Computed values

When MnMoIr6 (space group #187) (1 + 1 superlattice) is calculated with WC, the net moment is 0.3 μB/atom.
We ran TASK on cubic V3Si and found that its density of states within about 0.4 eV of the Fermi level is 1.126 states/eV per atom.
We ran hybrid DFT (HSE06) on Al2Ga2Se3STe2 (space group Cm) (1 + 1 superlattice) and found that its calculated band gap is 2.5 eV.
When Pd2Ga3 (space group P-3m1) is calculated with PET-OMat-S (machine-learned potential), the shear modulus (Hill average) is 29.34 GPa, the Young's modulus (Hill average) is 80.03 GPa, the elastic constant C11 is 129.6 GPa, the elastic constant C12 is 72.51 GPa, the elastic constant C13 is 75.94 GPa and the elastic constant C33 is 188.8 GPa.
We ran hybrid DFT (HSE06) on Y3ZnN (space group #123) and found that its calculated band gap is 0.0 eV.
When ZnSiO3 (space group #161) is calculated with hybrid DFT (HSE06), the median energy of the optical transitions is 14.10 eV.
We ran DFT (PBEsol) on W3Sn (space group #223) (remark: doubtful: two programs disagree under PBEsol) and found that its extinction coefficient at 589 nm is 3.154.
When ZrIr2Si (space group Cmcm) is calculated with MS2 (remark: doubtful: it includes the strain energy of another functional's geometry), the energy of formation is -0.9 eV/atom.